Calculated properties

HSE06 hybrid DFT gives Ce2WN4 (space group I4/mmm) a size of the largest magnetic moment inside any cerium atomic sphere of 0.82 μB.